{"compound": "MgCd3S4", "space_group": "I-42m", "method": "HSEsol", "maximum phonon frequency at Γ (simulation cell) [cm⁻¹]": 346.0}
{"compound": "manganese telluride", "space_group": "Cmc2_1", "system": "uniaxially strained by +2.4% along [100], zero transverse strain", "measured": "unstrained MnTe (NiAs type, P63/mmc): ordered moment = 5 μB (for Mn)", "method": "hybrid DFT (HSE06)", "maximum phonon frequency at Γ (simulation cell) [cm⁻¹]": 183.6, "maximum site-projected spin moment [μB]": 4.638, "E(ε) − E(0) [meV/atom]": 3.370, "stress along the uniaxial loading direction (positive for tension) [GPa]": 1.377}
{"compound": "MgLaScCd", "space_group": "Imm2", "method": "MACE-MPA-0 (machine-learned potential)", "maximum phonon frequency at Γ (simulation cell) [cm⁻¹]": 201.6}
{"compound": "AgPbBrCl2", "space_group": "Pm", "method": "DFT-PBEsol", "maximum phonon frequency at Γ (simulation cell) [cm⁻¹]": 215.2, "alloy formation enthalpy from the Pm parent compounds AgPbBr3 and AgPbCl3 [meV/atom]": -2.005}
{"compound": "Ga2AsN", "space_group": "Cm", "method": "DFT (r2SCAN)", "maximum phonon frequency at Γ (simulation cell) [cm⁻¹]": 598.9, "alloy formation enthalpy from the P63mc parent compounds GaN and GaAs [meV/atom]": 202.3}
{"compound": "CaZnMg2O4", "space_group": "Pmm2", "method": "DFT (r2SCAN)", "maximum phonon frequency at Γ (simulation cell) [cm⁻¹]": 579.4, "alloy formation enthalpy from the Pmmn parent compounds CaMgO2 and ZnMgO2 [meV/atom]": 32.69}
{"compound": "Ca2CuBi", "space_group": "Immm", "method": "DFT (r2SCAN)", "maximum phonon frequency at Γ (simulation cell) [cm⁻¹]": 189.2}
{"compound": "tungsten digermanide", "space_group": "P6_222", "method": "HISS", "maximum phonon frequency at Γ (simulation cell) [cm⁻¹]": 269.5}